Simulation summary

Crystal & Symmetry & Case & expt. & Method & Remark & Result \\
\hline
monoclinic Hf4Co3Au & Pm, no. 6 & lattice parameters set to Hf4Pt3Au values & - & r2SCAN & - & mean nearest-neighbour (NN) spacing 2.734 Å; Co-site bond length averaged over the 9 nearest neighbours 2.808 Å \\
trigonal SnPt2S2Se4 & P3m1, no. 156 & +2.4% strain along [1-100], no Poisson relaxation & - & r2SCAN+D3(BJ) & - & mean nearest-neighbour (NN) spacing 2.531 Å; shortest Sn–X distance (X in the first shell) 2.592 Å; maximum first-shell bond length around tin 2.705 Å \\
trigonal InSnCrCl6 & P3, no. 143 & +1.5% [1-100]/[11-20] shear strain & - & r2SCAN+rVV10 & - & mean nearest-neighbour (NN) spacing 2.471 Å; shortest Sn–X distance (X in the first shell) 2.690 Å; maximum first-shell bond length around tin 3.157 Å \\
beta-HgS & F-43m, no. 216 & - & a = 5.85 Å (cF8) & r2SCAN+D3(BJ) & - & mean nearest-neighbour (NN) spacing 2.558 Å; length of lattice vector a 5.907 Å; minimum nearest-neighbour distance for Hg 2.558 Å \\
rhombohedral Li2CaMgBr6 & R3, no. 146 & lattice parameters set to Li2CaMgCl6 values & - & PBEsol & - & mean nearest-neighbour (NN) spacing 2.517 Å; Br-site bond length averaged over the 4 nearest neighbours 2.597 Å \\
rhombohedral IrNiSi4 & R-3m, no. 166 & +1.6% strain along [0001], no Poisson relaxation & - & r2SCAN & - & mean nearest-neighbour (NN) spacing 2.379 Å; shortest Si–X distance (X in the first shell) 2.353 Å; maximum first-shell bond length around silicon 2.756 Å \\
Au5InS4 & P-1 & on the lattice of Au5BiS4 & - & PBEsol & - & mean nearest-neighbour (NN) spacing 2.355 Å; In-site bond length averaged over the 6 nearest neighbours 2.780 Å \\
rhombohedral Mg2Hg3Zn2Te7 & R3m, no. 160 & -2.25% (10-10) biaxial strain, out-of-plane dimension fixed & - & r2SCAN & - & mean nearest-neighbour (NN) spacing 2.708 Å; shortest Zn–X distance (X in the first shell) 2.625 Å; maximum first-shell bond length around zinc 2.701 Å \\
Nb2TiZr2N5 & R3m & on the lattice of Cr2TiZr2N5 & - & r2SCAN & - & mean nearest-neighbour (NN) spacing 2.160 Å; Nb-site bond length averaged over the 6 nearest neighbours 2.177 Å \\
trigonal Ir3AgCu2 & P3m1, no. 156 & lattice parameters set to Co3AgCu2 values & - & r2SCAN & - & mean nearest-neighbour (NN) spacing 2.497 Å; Ir-site bond length averaged over the 12 nearest neighbours 2.611 Å \\
monoclinic Rb2BaPb2Te4 & C2/m, no. 12 & lattice parameters set to Cs2BaPb2Te4 values & - & PBEsol & - & mean nearest-neighbour (NN) spacing 3.212 Å; Rb-site bond length averaged over the 14 nearest neighbours 4.216 Å \\
monoclinic Co3Ni3Cu & Cm, no. 8 & lattice parameters set to Co3Pt3Cu values & - & r2SCAN & - & mean nearest-neighbour (NN) spacing 2.582 Å; Ni-site bond length averaged over the 12 nearest neighbours 2.644 Å \\
tetragonal SrTiO3 & - & -3% (001) biaxial strain, out-of-plane dimension fixed & - & PBEsol & - & mean nearest-neighbour (NN) spacing 2.040 Å; shortest Sr–X distance (X in the first shell) 2.527 Å; maximum first-shell bond length around strontium 2.918 Å \\
orthorhombic Y5As4Te & Immm, no. 71 & lattice parameters set to Sc5As4Te values & - & r2SCAN & - & mean nearest-neighbour (NN) spacing 2.738 Å; Y-site bond length averaged over the 6 nearest neighbours 2.785 Å \\
rocksalt YAs & - & lattice parameters set to NpAs values & - & PBEsol & - & mean nearest-neighbour (NN) spacing 2.853 Å; Y-site bond length averaged over the 6 nearest neighbours 2.853 Å \\
V3Ru2Fe2 & C2/m & spins 120° spiral & - & PBEsol & - & mean nearest-neighbour (NN) spacing 2.438 Å \\
trigonal InGa2N2Sb & P3m1, no. 156 & lattice parameters set to InAl2N2Sb values & - & r2SCAN+rVV10 & - & mean nearest-neighbour (NN) spacing 2.103 Å; mean first-shell distance ⟨R⟩ for the Ga site 1.973 Å \\
rhombohedral Fe4CoIn2 & R-3m, no. 166 & +1.5% strain along [0001], no Poisson relaxation & - & PBEsol & - & mean nearest-neighbour (NN) spacing 2.463 Å; shortest Co–X distance (X in the first shell) 2.535 Å; maximum first-shell bond length around cobalt 2.620 Å \\
monoclinic O & C2/m, no. 12 & - & - & r2SCAN+D3(BJ) & doubtful & mean nearest-neighbour (NN) spacing 1.222 Å; shortest O–X distance (X in the first shell) 1.221 Å; maximum first-shell bond length around oxygen 1.222 Å \\
trigonal MgCd5S3Te3 & P3m1, no. 156 & lattice parameters set to MgHg5S3Te3 values & - & r2SCAN & - & mean nearest-neighbour (NN) spacing 2.616 Å; Cd-site bond length averaged over the 4 nearest neighbours 2.712 Å \\
orthorhombic PdFeOTe & Pmmn, no. 59 & up-down-up-down spin configuration & - & PBEsol & - & mean nearest-neighbour (NN) spacing 2.328 Å \\
triclinic C26H12Se8 & P-1, no. 2 & lattice parameters set to C26H12S8 values & - & rVV10 & - & mean nearest-neighbour (NN) spacing 1.317 Å; Se-site bond length averaged over the 2 nearest neighbours 1.898 Å \\
Pb3Cd2S2Te3 & Cm & on the lattice of Pb3Zn2S2Te3 & - & PBEsol & - & mean nearest-neighbour (NN) spacing 2.812 Å \\
rhombohedral MgHg3S2Se2 & R3m, no. 160 & lattice parameters set to MgPb3S2Se2 values & - & r2SCAN & - & mean nearest-neighbour (NN) spacing 2.514 Å; Hg-site bond length averaged over the 6 nearest neighbours 3.066 Å \\